Calculated properties

Rb3CrTe4 (I-43m); DFT-r2SCAN; magnetic moment per atom 0.1 Bohr magnetons per atom
Fe9Al8In4 (P1), +0.75% biaxial strain in the (100) plane; DFT-r2SCAN; magnetic moment per atom 0.9 Bohr magnetons per atom
Mn5CoIn6 (Immm); BEEF-vdW; magnetic moment per atom 1.2 Bohr magnetons per atom
ZrMnIr (Imma), +1.5% biaxial strain in the (001) plane, other dimensions held; DFT-r2SCAN; magnetic moment per atom 0.0 Bohr magnetons per atom
Co2IrNi3Ga2 (P-4m2); BEEF-vdW; magnetic moment per atom 0.5 Bohr magnetons per atom
BeMn3Te4 (P-4m2); DFT-r2SCAN; magnetic moment per atom 0.0 Bohr magnetons per atom
Pt5Ni4Cu (P4/mmm); BEEF-vdW; magnetic moment per atom 0.4 Bohr magnetons per atom
BiFe2F9 (P321); optB88-vdW (remark: not the ground state); magnetic moment per atom 0.8 Bohr magnetons per atom
ZrCo5 (F-43m), -1.2% uniaxial strain along [111]; DFT-PBEsol; magnetic moment per atom 1.1 Bohr magnetons per atom
Ru2CoNi4 (Imm2); DFT-HSE06; magnetic moment per atom 1.2 Bohr magnetons per atom
CoPtAl2 (P1); HISS; magnetic moment per atom 0.3 Bohr magnetons per atom
VSn2PtS8 (P2/m), -1.2% uniaxial strain along [100]; vdW-DF-cx; magnetic moment per atom 0.1 Bohr magnetons per atom
FeAl (Pm-3m), +2% uniaxial strain along [110]; DFT-PBEsol; magnetic moment per atom 0.3 Bohr magnetons per atom
B2 CoFe (Pm-3m), +1.5% biaxial strain in the (110) plane; DFT-r2SCAN; magnetic moment per atom 2.4 Bohr magnetons per atom; vs experimental value: unstrained CoFe (CsCl type (B2), Pm-3m): saturation moment per atom 2.35 μB (atomically ordered)
CsOsF6 (R-3m), +1% uniaxial strain along [1-100], other dimensions held; OFR2; magnetic moment per atom 0.4 Bohr magnetons per atom
BaLaFeTiO6 (I-4); DFT-r2SCAN (remark: not the ground state); magnetic moment per atom 0.5 Bohr magnetons per atom
FeCo2Ni9 (P4/mmm), at 8 GPa; PBEsol+SOC; magnetic moment per atom 0.9 Bohr magnetons per atom
SmPd3B (Pm-3m); DFT-r2SCAN; magnetic moment per atom 1.1 Bohr magnetons per atom
Ti3Cu2In3 (P-62m), +0.8% biaxial strain in the (0001) plane; rVV10; magnetic moment per atom 0.0 Bohr magnetons per atom
FePt2Zn (P4/mmm), -1.2% biaxial strain in the (001) plane; SOGGA; magnetic moment per atom 0.8 Bohr magnetons per atom
NbCr2Se5S (Cm), +1% uniaxial strain along [010], other dimensions held; rev-vdW-DF2; magnetic moment per atom 0.6 Bohr magnetons per atom
NiVO4 (P2/c), at 1.5 GPa; DFT-HSE06; magnetic moment per atom 0.2 Bohr magnetons per atom
double perovskite Ca2CoTeO6, spins ferromagnetic; DFT-r2SCAN; magnetic moment per atom 0.3 Bohr magnetons per atom
CaLa2IrO6 (R-3), on the lattice of CaLa2CoO6; DFT-PBEsol; magnetic moment per atom 0.1 Bohr magnetons per atom
TiRuO4 (C2/m); DFT-PBEsol; magnetic moment per atom 0.3 Bohr magnetons per atom
MgSc2Co (P4/mmm); HSEsol; magnetic moment per atom 0.3 Bohr magnetons per atom
1T-VTe2 (P-3m1), spins alternating (10-11) planes; HSE06+D3(BJ); magnetic moment per atom 0.0 Bohr magnetons per atom
CrMnAs2 (Pmn2_1), +1% biaxial strain in the (100) plane; DFT (LDA); magnetic moment per atom 0.7 Bohr magnetons per atom
Ni5Au3 (Cmmm); HSE12s (remark: doubtful: the cell isn't fully relaxed); magnetic moment per atom 0.6 Bohr magnetons per atom
Ir3Fe3Cu2 (Cmmm), -3.6% biaxial strain in the (001) plane; OFR2; magnetic moment per atom 1.1 Bohr magnetons per atom
MnIrCoSn (F-43m); HSE12s; magnetic moment per atom 1.5 Bohr magnetons per atom
Co3Ni4Pd (P2/m); DFT-r2SCAN; magnetic moment per atom 1.1 Bohr magnetons per atom